DFT results

Q: What does HSE06 hybrid DFT give for Pt2In (P63/mmc) (-1% biaxial strain in the (0001) plane)?
A: The theoretical band gap Eg is 0.00 eV.

Q: What does DFT-LDA give for Pt5AgP (P4/mmm)?
A: The theoretical band gap Eg is 0.00 eV.

Task: estimate the optPBE-vdW result for HgCN2 (P21/c) (biaxial ε∥ = -1.5%, (001) plane).
Answer: theoretical band gap Eg 1.81 eV

Task: estimate the Hartree-Fock result for GeH3Cl (Cmc21) (biaxial ε∥ = +2%, (001) plane).
Answer: theoretical band gap Eg 13.37 eV

Q: What does DFT (PBEsol) give for BeSe2 (C2/m) (at p = 2 GPa)?
A: The theoretical band gap Eg is 0.00 eV.

Q: What does PBEsol+DMFT give for BaMg2LaFe (P4/mmm) (+2% biaxial (001) strain at constant perpendicular cell length)?
A: The theoretical band gap Eg is 0.00 eV.

Q: What does HISS give for H4MnSb3NS6 (R3) (in the H4MnAs3NS6 lattice)?
A: The theoretical band gap Eg is 2.27 eV.

Q: What does DFT (PBEsol) give for Ga2Al3BAs6 (Cm) (+2.4% biaxial (010) strain at constant perpendicular cell length)?
A: The theoretical band gap Eg is 0.33 eV.